DFT results

substitutional C on the O site plus added H near the a-SiO2/a-InGaZnO4 heterointerface (interface model 2), 1.7 Å deep in a-SiO2, measured from interface 1 by r2SCAN meta-GGA (remark: one site in one model; the passivant doesn't stay bonded at the defect; includes a wider rearrangement of the stack; an unsure charge correction; the same calculation in HSE06 missed its lab check) → (+4/+1) charge transition level above the a-InGaZnO4 VBM 0.63 eV